Computed values

crystal	symmetry	functional	remark	result
mullite-type Al₂Ga₂Bi₂O₉	-	r²SCAN	-	elastic constant C11 161 GPa; elastic constant C12 77.3 GPa; elastic constant C13 61.4 GPa; elastic constant C22 181 GPa; elastic constant C23 69.6 GPa; elastic constant C33 238 GPa
Y₂Pd₄ZnGe₃ (yttrium palladium zinc germanide)	#115	r²SCAN	-	elastic constant C11 174 GPa; elastic constant C12 79.0 GPa; elastic constant C13 115 GPa; elastic constant C33 172 GPa; elastic constant C44 39.6 GPa; elastic constant C66 25.8 GPa
tavorite lithium cobalt fluorosulfate	-	r2SCAN+U	-	elastic constant C45 6.2 GPa; elastic constant C46 3.5 GPa; elastic constant C56 5.0 GPa
Fe₂YCP	#63	r²SCAN	-	elastic constant C44 80.2 GPa; elastic constant C55 118 GPa; elastic constant C66 88.1 GPa
FrPaBr₆ (francium protactinium bromide)	#166	r2SCAN+rVV10	elastically unstable	elastic constant C11 23.3 GPa; elastic constant C12 8.7 GPa; elastic constant C13 4.8 GPa; elastic constant C33 24.5 GPa; elastic constant C44 -2.1 GPa; elastic constant C14 -0.3 GPa
DyBCO	#47	r²SCAN	-	elastic constant C11 242 GPa; elastic constant C12 128 GPa; elastic constant C13 68.4 GPa; elastic constant C22 272 GPa; elastic constant C23 65.2 GPa; elastic constant C33 164 GPa
CaMgAl intermetallic	#38	r²SCAN	-	elastic constant C44 33.3 GPa; elastic constant C55 29.6 GPa; elastic constant C66 30.7 GPa
SrCoAsO₅H	#19	r2SCAN+U	-	elastic constant C11 150 GPa; elastic constant C12 60.3 GPa; elastic constant C13 59.4 GPa; elastic constant C22 126 GPa; elastic constant C23 50.0 GPa; elastic constant C33 195 GPa
CaCl2·6H2O	P321	r2SCAN+rVV10	-	elastic constant C11 50.8 GPa; elastic constant C12 30.4 GPa; elastic constant C13 14.9 GPa; elastic constant C33 38.2 GPa; elastic constant C44 14.5 GPa; elastic constant C14 -0.9 GPa
HfPtGa₂ intermetallic	#63	r²SCAN	-	elastic constant C11 249 GPa; elastic constant C12 117 GPa; elastic constant C13 144 GPa; elastic constant C22 289 GPa; elastic constant C23 104 GPa; elastic constant C33 199 GPa
La₃Cu₂In₇ intermetallic	#65	r²SCAN	-	elastic constant C44 34.7 GPa; elastic constant C55 42.7 GPa; elastic constant C66 34.4 GPa
V8Cr2Ir	C2/m	r²SCAN	-	elastic constant C46 -39.5 GPa
C₄H₁₂CoO₉	#9	r2SCAN+U+rVV10	-	elastic constant C11 51.3 GPa; elastic constant C12 18.0 GPa; elastic constant C13 17.5 GPa; elastic constant C22 38.3 GPa; elastic constant C23 16.9 GPa; elastic constant C33 36.2 GPa
Ba2NiP2	C2/m	r2SCAN+rVV10	-	elastic constant C11 101 GPa; elastic constant C12 31.3 GPa; elastic constant C13 42.3 GPa; elastic constant C22 108 GPa; elastic constant C23 30.2 GPa; elastic constant C33 99.0 GPa
Sr₂NiRhO₆ (strontium nickel rhodium oxide)	#14	r2SCAN+U	-	elastic constant C46 -3.1 GPa
Sc₄SrSi₅O₁₇	#11	r²SCAN	-	elastic constant C11 229 GPa; elastic constant C12 87.6 GPa; elastic constant C13 97.9 GPa; elastic constant C22 204 GPa; elastic constant C23 83.7 GPa; elastic constant C33 273 GPa
Cs₂LiVS₄ (cesium lithium vanadium sulfide)	#70	r2SCAN+rVV10	-	elastic constant C11 47.0 GPa; elastic constant C12 10.7 GPa; elastic constant C13 6.6 GPa; elastic constant C22 23.5 GPa; elastic constant C23 13.4 GPa; elastic constant C33 28.7 GPa
V₂P₃O₁₁	#2	r2SCAN+U	-	elastic constant C11 153 GPa; elastic constant C12 69.9 GPa; elastic constant C13 58.6 GPa; elastic constant C22 142 GPa; elastic constant C23 59.1 GPa; elastic constant C33 139 GPa
V₂Ba₂Te₂O₁₁	#11	r²SCAN	-	elastic constant C11 72.3 GPa; elastic constant C12 24.0 GPa; elastic constant C13 21.9 GPa; elastic constant C22 104 GPa; elastic constant C23 33.8 GPa; elastic constant C33 83.4 GPa
Ba₆O₃NF₂	#12	r²SCAN	-	elastic constant C11 100 GPa; elastic constant C12 40.0 GPa; elastic constant C13 44.9 GPa; elastic constant C22 102 GPa; elastic constant C23 44.9 GPa; elastic constant C33 102 GPa
CrMn2Co	P4/mmm	r²SCAN	-	elastic constant C11 224 GPa; elastic constant C12 89.4 GPa; elastic constant C13 61.1 GPa; elastic constant C33 211 GPa; elastic constant C44 115 GPa; elastic constant C66 122 GPa
Ca2ZnO3	Cmc21	r²SCAN	-	elastic constant C44 59.5 GPa; elastic constant C55 53.7 GPa; elastic constant C66 15.3 GPa
MgBF₅	#15	r²SCAN	-	elastic constant C44 15.3 GPa; elastic constant C55 50.8 GPa; elastic constant C66 18.9 GPa; elastic constant C15 19.6 GPa; elastic constant C25 -3.1 GPa; elastic constant C35 -19.1 GPa
BaMnRuO₆ (barium manganese ruthenium oxide)	#149	r2SCAN+U	-	elastic constant C11 192 GPa; elastic constant C12 113 GPa; elastic constant C13 57.4 GPa; elastic constant C33 112 GPa; elastic constant C44 31.9 GPa; elastic constant C15 -20.9 GPa